Calculated properties

Task: estimate the r2SCAN+rVV10 result for (cyclopentadienyl)tris(dimethylamido)hafnium adsorbed on a full inhibitor layer of butanethiol (bound by BuSH + OH* → C4H9S* + H2O; 3.3 per nm²) on amorphous HfO2 with 6.7 OH per nm² (1.19 nm² cell) (remark: one patch of a glass that a learned potential made).
Answer: shortest distance from the molecule's H to an inhibitor's S 2.72 Å, height of the precursor's Hf above the undisturbed layer's top heavy atom 1.2 Å and net Bader charge of the adsorbed molecule 0.00 e